compound  space group  system  theory  result
SrNiSi2  R3m, No. 160  -  PBEsol  average DOS within approximately ±0.2 eV of the Fermi level 0.387 states/eV per atom; Fermi-surface average of vF 4.269 10⁵ m/s; Hill shear modulus 44.30 GPa; VRH Young's modulus 113.2 GPa; C11 175.2 GPa; C12 79.96 GPa
ScCoC2  -  (100)-oriented film, thickness ≈ 12 Å, Ni substituted for the outermost Co  HISS  average DOS within approximately ±0.2 eV of the Fermi level 0.228 states/eV per atom
TiBi2  -  (101)-oriented film, thickness ≈ 9 Å, Pb substituted for the outermost Bi  r²SCAN  average DOS within approximately ±0.2 eV of the Fermi level 0.709 states/eV per atom
Mg2Sc3Pd4  P-3m1, No. 164  (0001)-oriented surface, slab thickness = 8.7 Å  HSE06  average DOS within approximately ±0.2 eV of the Fermi level 0.555 states/eV per atom